DFT results

compound	space group	theory	remark	energy of mixing from PtSn2 and IrSn2 in the Fm-3m structure [meV/atom]
tetragonal IrPtSn4	P4/mmm	WC	doubtful: it includes the strain energy of another functional's geometry	-26.74